Calculated properties

amorphous HfO2 with 6.7 OH per 100 Å² of surface, HfCl4 adsorbed on a full inhibitor layer of CF3C2H4SH (bound by CF3C2H4SH + OH* → C3H4SF3* + H2O; 3.3 per nm²), less one molecule per cell,, lateral cell area: 1.19 nm² by r2SCAN+rVV10 (remark: one patch of a glass that a learned potential made) → nearest-neighbor distance from the molecule's Cl to surface Hf 2.76 angstrom, nearest-neighbor distance from the molecule's Hf to surface O 2.03 angstrom, height of the precursor's Hf relative to the undisturbed layer's topmost non-H atom -0.9 angstrom, sum of the Bader net atomic charges over the adsorbed molecule -0.08 e